Calculations on TaCo4Al3 (I4/mmm) with GGA-PBEsol yield a mean atomic volume of 12.1 A^3/atom.